Simulation summary

Cd2Zn3HgS3Se3 (Cm) by SOGGA11-X => median optical transition energy E_med 8.446 eV
Zr2NbTe6 (#12) by rVV10 (remark: without LO-TO splitting) => highest Γ-point phonon frequency 212 cm-1
Hf2Zr3C2N3 (#8), neutral point defect V_N (site 2 of 3), pure-element reservoirs, 30-atom supercell by r²SCAN+SOC (remark: doubtful: it includes the strain energy of another functional's geometry) => E_form 3.66 eV
Li2MgZnN2 (R3m) by r2SCAN => unit-cell parameter a 3.476 angstrom, c lattice constant 16.98 angstrom